Simulation summary

Crystal  Case  Functional  Remark  E_B(Hf 4f7/2) (adsorbate-free surface E_vac = 0, calibrated to one experimental line) [eV]
clean m-HfO2(001)  surface Hf atom (bonded to 6 O, and to C of the adsorbate; 1.1 Å below the adsorbate-free surface's top heavy atom) beside reacted AlMe2(OiPr) (split into C4H10AlO (on Hf and O) and CH3 (on Hf)), adsorption density 0.95 nm⁻²  PBEsol ΔSCF on r2SCAN+rVV10 geometries  its lab check passed, but had no case like this; the surface is metastable, as it has a lower form; its calibration, in a metal, may not carry over; other products may be lower; less sure for a transition metal in a compound  21.65